DFT results

[r2SCAN meta-GGA] TiCo2IrSi5 (space group P3m1, no. 156), biaxial ε_∥ = +0.5%, (0001) plane: strain normal to the (0001) plane = -0.470 %
[r2SCAN meta-GGA] Al2B4N3As3 (space group Amm2, no. 38), fixed Ga2B4N3As3 cell: hole mass (harmonic mean over directions) = 0.462 m_e
[DFT-LDA] Nb2MoIr (space group Fm-3m, no. 225): computed band gap = 0.00 eV
[GW (G0W0@r2SCAN)] CO2 (carbon dioxide) (space group P4_2/mnm, no. 136): computed smallest direct gap = 11.27 eV